Crystal	Space group	Case	Functional	Atomic volume [Å³/atom]
Pd30In2Bi8O	P4/mmm, no. 123	ISPIN = 1	r2SCAN meta-GGA	16.9